1. Cu2Te2Se in C2/m: DFT-r2SCAN avg. NN distance at the Cu site (6 neighbors) 2.655 angstrom
2. Rb2CuTlF6 in Fm-3m: DFT-r2SCAN (remark: doubtful) avg. NN distance at the Cu site (6 neighbors) 2.009 angstrom